## silicon, Ta at a substitutional site, neutral, 1 unpaired electron, 1e20 defects/cm³, 300 K, relaxation-time approximation
HSE06 (partly with r²SCAN force constants) + T-matrix and Boltzmann transport results
remark: the same calculation in r2SCAN missed its lab check; leaves out scattering by the defect's spin or reorientation; rough, as its electronic state depends on the k-points
phonon frequency (below which 50% of the heat is carried): 3.1 THz
phonon mean free path (below which 50% of the heat is carried): 77 nm

## indium phosphide, Al at an interstitial site, charge +3, no free-carrier scattering, 1e20 defects/cm³, 300 K, relaxation-time approximation
PBEsol (partly with r²SCAN force constants) + T-matrix and Boltzmann transport results
remark: the same calculation in r2SCAN missed its lab check on dopants that give free carriers; the defect's scattering is probably a little low
phonon frequency (below which 50% of the heat is carried): 0.90 THz
phonon mean free path (below which 50% of the heat is carried): 670 nm

## C [Fd-3m], Fe on C's site, neutral, 1e20 defects/cm³, 300 K, relaxation-time approximation
HSE06 (partly with r²SCAN force constants) + T-matrix and Boltzmann transport results
remark: the same calculation in r2SCAN missed its lab check; from a small supercell, whose images affect the defect strongly
phonon frequency (below which 50% of the heat is carried): 5.5 THz
phonon mean free path (below which 50% of the heat is carried): 1200 nm

## sapphire (alumina), Sb dopant on an Al site, charge +2, no free-carrier scattering, 1e20 defects/cm³, 300 K, relaxation-time approximation
PBEsol (partly with r²SCAN force constants) + T-matrix and Boltzmann transport results
remark: the same calculation in r2SCAN missed its lab check on dopants that give free carriers; the defect's scattering is probably a little low
phonon frequency (below which 50% of the heat is carried): 3.9 THz
phonon mean free path (below which 50% of the heat is carried): 38 nm

## gallium nitride, Li at an interstitial site, charge +1, no free-carrier scattering, 1e20 defects/cm³, 300 K, relaxation-time approximation
HSE06 (partly with r²SCAN force constants) + T-matrix and Boltzmann transport results
remark: the same calculation in r2SCAN missed its lab check on dopants that give free carriers; the defect's scattering is probably a little low
phonon frequency (below which 50% of the heat is carried): 2.3 THz
phonon mean free path (below which 50% of the heat is carried): 880 nm

## magnesium oxide, As dopant on a Mg site, charge +3, no free-carrier scattering, 1e20 defects/cm³, 300 K, relaxation-time approximation
PBEsol (partly with r²SCAN force constants) + T-matrix and Boltzmann transport results
remark: the same calculation in r2SCAN missed its lab check on dopants that give free carriers; the defect's scattering is probably a little low
phonon frequency (below which 50% of the heat is carried): 5.5 THz
phonon mean free path (below which 50% of the heat is carried): 29 nm

## 3C-SiC [F-43m], Zn on C's site, charge +1, 3 unpaired electrons, no free-carrier scattering, 1e20 defects/cm³, 300 K, relaxation-time approximation
HSE06 (partly with r²SCAN force constants) + T-matrix and Boltzmann transport results
remark: the same calculation in r2SCAN missed its lab check on dopants that give free carriers; the defect's scattering is probably a little low; leaves out scattering by the defect's spin or reorientation; may not be converged in the phonon mesh; from a small supercell, whose images affect the defect strongly
phonon frequency (below which 50% of the heat is carried): 2.1 THz
phonon mean free path (below which 50% of the heat is carried): 2300 nm

## aluminum nitride, B dopant on an Al site, neutral, 1e20 defects/cm³, 300 K, relaxation-time approximation
r²SCAN + T-matrix and Boltzmann transport results
remark: this method missed its lab check
phonon frequency (below which 50% of the heat is carried): 4.3 THz
phonon mean free path (below which 50% of the heat is carried): 430 nm

## germanium, W at a substitutional site, neutral, 2 unpaired electrons, 1e20 defects/cm³, 300 K, relaxation-time approximation
PBEsol (partly with r²SCAN force constants) + T-matrix and Boltzmann transport results
remark: the same calculation in r2SCAN missed its lab check; leaves out scattering by the defect's spin or reorientation; from a small supercell, whose images affect the defect strongly; the host's gap nearly or wholly closes in this functional
phonon frequency (below which 50% of the heat is carried): 0.90 THz
phonon mean free path (below which 50% of the heat is carried): 840 nm

## beta-gallium oxide [C2/m], oxygen monovacancy (V_O), threefold (two tetrahedral Ga neighbors) O site, charge +2, no free-carrier scattering, 1e20 defects/cm³, 300 K, relaxation-time approximation
HSE06 (partly with r²SCAN force constants) + T-matrix and Boltzmann transport results
remark: the same calculation in r2SCAN missed its lab check on dopants that give free carriers; the defect's scattering is probably a little low; a lower structure may have been missed; this charge state may not be the stable one
phonon frequency (below which 50% of the heat is carried): 2.0 THz
phonon mean free path (below which 50% of the heat is carried): 66 nm

## β-Si3N4 [P63/m], Nb on Si's site, charge +1, no free-carrier scattering, 1e20 defects/cm³, 300 K, relaxation-time approximation
r²SCAN + T-matrix and Boltzmann transport results
remark: this method missed its lab check on dopants that give free carriers; the defect's scattering is probably a little low; may not be converged in the phonon mesh; this method makes the pure crystal's conductivity far too high
phonon frequency (below which 50% of the heat is carried): 2.7 THz
phonon mean free path (below which 50% of the heat is carried): 260 nm

## indium gallium zinc oxide [R3m], Ta dopant on a Ga site, ordered model, charge +2, no free-carrier scattering, 1e20 defects/cm³, 300 K, relaxation-time approximation
HSE06 (partly with r²SCAN force constants) + T-matrix and Boltzmann transport results
remark: the same calculation in r2SCAN missed its lab check on dopants that give free carriers; the defect's scattering is probably a little low; the real, disordered material conducts heat much less well
phonon frequency (below which 50% of the heat is carried): 1.5 THz
phonon mean free path (below which 50% of the heat is carried): 210 nm

## gallium arsenide, La dopant on a Ga site, neutral, La relaxed off the site, 1e20 defects/cm³, 300 K, relaxation-time approximation
HSE06 (partly with r²SCAN force constants) + T-matrix and Boltzmann transport results
remark: the same calculation in r2SCAN missed its lab check; from a small supercell, whose images affect the defect strongly; rough, as an atom is too loosely held to be harmonic
phonon frequency (below which 50% of the heat is carried): 2.1 THz
phonon mean free path (below which 50% of the heat is carried): 68 nm

## boron nitride [F-43m], Ni at an interstitial site, neutral, 1e20 defects/cm³, 300 K, relaxation-time approximation
PBEsol (partly with r²SCAN force constants) + T-matrix and Boltzmann transport results
remark: the same calculation in r2SCAN missed its lab check; rough, as a distortion around the defect is nearly unstable
phonon frequency (below which 50% of the heat is carried): 12 THz
phonon mean free path (below which 50% of the heat is carried): 49 nm

## aluminum arsenide, Ge dopant on an As site, charge -1, no free-carrier scattering, 1e20 defects/cm³, 300 K, relaxation-time approximation
HSE06 (partly with r²SCAN force constants) + T-matrix and Boltzmann transport results
remark: the same calculation in r2SCAN missed its lab check on dopants that give free carriers; the defect's scattering is probably a little low; the change in the bonds probably reaches beyond the atoms calculated
phonon frequency (below which 50% of the heat is carried): 2.3 THz
phonon mean free path (below which 50% of the heat is carried): 390 nm